First-principles data

Calculations on an F atom (bonded to Zr of the surface) of reacted XeF2 (split into Xe (on Zr) and 2 × F (on Zr)) on bare m-ZrO₂(1̄11) surface (adsorbed at a surface density of 0.75 × 10¹⁴ per cm²) with HSE06 ΔSCF on r²SCAN+rVV10 geometries (remark: not checked against measurements; other products may be lower) yield a core-level F 1s binding-energy shift (relative to F bonded to Xe in gaseous XeF2) of -2.62 eV.
Calculations on an F atom (bonded to Ti of the surface; one of 2 alike) of reacted NF3 (split into N (on Si and Ti), F (on Si) and 2 × F (on Ti)) on bare C54-TiSi2(001) (coverage 0.64 per nm²) with RPBE ΔSCF on r²SCAN+rVV10 geometries (remark: not checked against measurements; the thin slab distorts; the surface is metastable, as it has a lower form; other products may be lower) yield a core-level F 1s binding-energy shift (relative to F bonded to N in gaseous NF3, after adding the adsorbate-free surface's work function) of -7.29 eV.
Calculations on an F atom (bonded to Ru of the surface; one of 2 alike) of reacted F2 (split into 2 × F (on Ru)) on Ru(0001)-p(2×2)-O (θ = 1/4, hcp sites) (adsorbed at a surface density of 0.99 × 10¹⁴ per cm²) with RPBE ΔSCF on r²SCAN+rVV10 geometries (remark: not checked against measurements; other products may be lower) yield a core-level F 1s binding-energy shift (relative to F bonded to F in gaseous F2, after adding the adsorbate-free surface's work function) of -9.57 eV.
Calculations on an F atom (bonded to Si of the surface; one of 2 alike) of reacted ClF3 (split into ClFO (with O from the slab, with no bond to the surface) and 2 × F (on Si)) on dried a-SiO₂ slab with a free OH coverage of 1.4 nm⁻² and strained Si exposed at the surface (adsorbed at a surface density of 0.69 × 10¹⁴ per cm²) with r²SCAN ΔSCF on r²SCAN+rVV10 geometries (remark: not checked against measurements; one small patch, and a learned potential made the glass; the surface is metastable, as it has a lower form; other products may be lower) yield a core-level F 1s binding-energy shift (relative to F bonded to Cl in gaseous ClF3, the mean over its unlike such atoms) of -0.69 eV, an initial-state part of the F 1s shift (relative to F bonded to Cl in gaseous ClF3, the mean over its unlike such atoms) of -1.09 eV and a final-state (screening) part of the F 1s shift (relative to F bonded to Cl in gaseous ClF3, the mean over its unlike such atoms) of 0.40 eV.
Calculations on a Hᵢ-F_{O} pair in alpha-beryllium oxide (charge 0, atom: F with 2 Be at 1.55 to 1.56 Å, part of the defect) with PBEsol ΔSCF on r²SCAN geometries (remark: such values missed their lab check, which had only other elements) yield a core-level F 1s binding-energy shift (relative to F on O's site at charge +1) of -2.07 eV.
Calculations on an F atom (bonded to C) of intact adsorbed CF on bare Cu(111) slab (adsorbed at a surface density of 1.14 × 10¹⁴ per cm²) with PBEsol ΔSCF on r²SCAN+rVV10 geometries (remark: not checked against measurements) yield a core-level F 1s binding-energy shift (relative to F bonded to H in gaseous HF, after adding the adsorbate-free surface's work function) of -3.37 eV.
With HSE06 ΔSCF on r²SCAN+rVV10 geometries, we obtain for an F atom (bonded to Si, and to Al of the surface; F-Si 1.89 Å, F-surface Al 1.76 Å) of intact adsorbed SiF4 on clean α-Al₂O₃(0001) surface (adsorbed at a surface density of 0.73 × 10¹⁴ per cm²) (remark: not checked against measurements; partly dissociated, with a bond stretched by over 18%; a bond of the surface opens) a core-level F 1s binding-energy shift (relative to F bonded to Si in gaseous SiF4) of -2.50 eV.
Calculations on an F atom (in BF2; bonded to B; one of 2 alike) of reacted BF3 (split into BF2 (on Si) and F (on Si)) on bare NiSi(010), in the setting Pnma, whose b is the shortest axis (coverage 0.89 per nm²) with RPBE ΔSCF on r²SCAN+rVV10 geometries (remark: not checked against measurements; the thin slab distorts; the surface is metastable, as it has a lower form; other products may be lower) yield a core-level F 1s binding-energy shift (relative to F bonded to B in gaseous BF3, after adding the adsorbate-free surface's work function) of -3.77 eV.
Calculations on an F atom (bonded to 3 Mo of the surface) of the adsorbed product of the step WF6 → WF5* + F* on Mo(110), with half a layer of O in threefold hollows (2×1) (coverage 0.89 per nm²) with RPBE ΔSCF on r²SCAN+rVV10 geometries (remark: not checked against measurements; the product may have lower forms) yield a core-level F 1s binding-energy shift (relative to F bonded to W in gaseous WF6, after adding the adsorbate-free surface's work function) of -3.91 eV.
Calculations on Al on Ga's site next to F on O's site in beta-Ga2O3 in C2/m (charge +1, on the Ga site with 6 O at 1.94 to 2.07 Å and the O site with 3 Ga at 1.84 to 1.94 Å, atom: F with 2 Ga at 1.95 to 2.25 Å and 1 Al at 2.02 Å, part of the defect) with PBEsol ΔSCF on r²SCAN geometries (remark: such values missed their lab check, which had only other elements) yield a core-level F 1s binding-energy shift (relative to F on O's site at charge +1) of 0.25 eV.
With HSE06 ΔSCF on r²SCAN geometries, we obtain for a Fᵢ-N_{Ge} pair in diamond-cubic germanium (at the measured lattice, charge 0, atom: F with 1 Ge at 1.80 Å, part of the defect) (remark: such values missed their lab check, which had only other elements; one k-point can split like atoms by about 0.3 eV) a core-level F 1s binding-energy shift (relative to interstitial F at charge -1) of 2.24 eV.
Calculations on an F atom (bonded to Al and Ru of the surface; one of 3 alike) of reacted hexafluorobutadiene (split into 3 × F (on Al and Ru) and C4F3 (on Al and Ru)) on bare RuAl(110) (coverage 1.00 per nm²) with RPBE ΔSCF on r²SCAN+rVV10 geometries (remark: not checked against measurements; other products may be lower) yield a core-level F 1s binding-energy shift (relative to F bonded to C in gaseous C4F6, 1.35 Å from its heavy neighbour, after adding the adsorbate-free surface's work function) of -4.79 eV.